Calculated properties

[DFT (r2SCAN)] monoclinic Ag2CdIn2 [C2/m]: unscreened plasma energy of the conduction electrons = 6.31 eV, minimum principal-axis bare plasma energy ħω_p,min = 6.16 eV, position of the lowest plasmon resonance = 9.39 eV, plasmonic figure of merit −ε′/ε″ at 633 nm = 0.65, solar absorptance at zero transmittance = 27 %, fraction of daylight transmitted by a 10-nm-thick film = 13 %
[DFT (r2SCAN)] CoGaSn [F-43m]: volume = 17 Å3/atom
[DFT (r2SCAN)] rhombohedral K2PbCr2O8 [R-3m]: number of 3d electrons per chromium atom in filled states = 3.9, DOS-weighted average of E − E_VBM over occupied Cr 3d states = -3.64 eV, number of 2p electrons per oxygen atom in filled states = 4.7, DOS-weighted average of E − E_VBM over occupied O 2p states = -2.06 eV
[r2SCAN+rVV10] monoclinic In7GaBi2 [C2/c]: first-neighbor distance r(In–Ga) = 2.83 Å, first-neighbor distance r(In–In) = 3.00 Å, first-neighbor distance r(In–Bi) = 3.18 Å
[DFT (r2SCAN)] Zr4CoRh3 [Pm]: Fermi-level DOS projected onto Zr 4d orbitals (per eV per Zr atom) = 0.57, Fermi-level DOS projected onto Co 3d orbitals (per eV per Co atom) = 0.37, Fermi-level DOS projected onto Rh 4d orbitals (per eV per Rh atom) = 0.17
[DFT (r2SCAN)] monoclinic Cu2SiS3 [Cc]: 11 component of the elastic stiffness tensor in Voigt notation = 152 GPa, 12 component of the elastic stiffness tensor in Voigt notation = 60.2 GPa, 13 component of the elastic stiffness tensor in Voigt notation = 51.9 GPa, 22 component of the elastic stiffness tensor in Voigt notation = 157 GPa, 23 component of the elastic stiffness tensor in Voigt notation = 53.7 GPa, 33 component of the elastic stiffness tensor in Voigt notation = 156 GPa
[DFT (r2SCAN)] orthorhombic MnPd14Zn [Amm2]: magnitude of e²qQ/h at the Zn site = 4.79 MHz, maximum zinc nuclear quadrupole resonance (NQR) frequency = 1.27 MHz
[DFT (r2SCAN)] BaZn5 [P6/mmm]: average QTAIM atomic volume of Ba = 25.8 Å³, average QTAIM atomic volume of Zn = 18.4 Å³
[r2SCAN shifted to the HSE06 gap+SOC] orthorhombic KLi2Bi [Pmmn]: n_a(589 nm) = 3.42, index of refraction for b-polarized light (589 nm) = 3.25, real part of the refractive index for E ∥ c at 589 nm = 3.58
[DFT (r2SCAN)] MgHfTa [Cmme]: N(E_F) = 0.89 per eV per atom
[DFT (r2SCAN)] rhombohedral KTlO2 [R-3m]: G = 32.8 GPa, E-modulus = 87.2 GPa, Poisson's ratio ν = 0.33, crystallographic density D_x = 7.28 g/cm³, bulk modulus of elasticity = 84.7 GPa, universal anisotropy = 0.36
[DFT (r2SCAN)] orthorhombic LaYPtZn [Amm2]: real part ε_1 of the complex permittivity for 633 nm light = -8.7, imaginary dielectric function ε_2(633 nm) = 12